With r²SCAN with spin–orbit coupling, we obtain for Al1 Ga2 Te3 (space group C2/m, No. 12) a thermoelectric power of the undoped crystal at 900 K of -111 uV/K.